DFT results

BeB2S4 (No. 82) by DD-RSH-CAM -> calculated excess of the smallest direct bandgap over the fundamental bandgap at the DD-RSH-CAM level 0.00 eV